DFT results

Crystal, Functional, Remark, ΔE_rxn (electronic) [eV], "Free energy of reaction, ΔGr, at 200 °C and a partial pressure of 1 bar for each gas [eV]", "Free energy of reaction, ΔGr, at 300 °C and a partial pressure of 1 bar for each gas [eV]", "Free energy of reaction, ΔGr, at 400 °C and a partial pressure of 1 bar for each gas [eV]"
reaction 1/2 [RuF5]2(g) + 6 Al(CH3)3(g) → RuAl(s) + 5 Al(CH3)2F(g) + 8 CH3(g), r2SCAN+rVV10//rev-vdW-DF2, "this method missed its lab check, putting depositions too far uphill", 1.37, -3.73, -4.65, -5.56
reaction NiCl₂(gas) + 1/2 N₂H₄(gas) ⟶ Ni(solid) + 1/2 N₂(gas) + 2 HCl(gas), r2SCAN+rVV10//rev-vdW-DF2, "this method missed its lab check, putting depositions too far uphill", -1.11, -1.80, -1.90, -2.00